DFT results

Ca$_{6}$Pt$_{3}$Ge$_{5}$P$_{10}$ (space group No. 2)
functional: r²SCAN
calculated min. direct gap: 0.59 eV

LaBiO4 (space group C2/c)
functional: HSE
calculated min. direct gap: 2.47 eV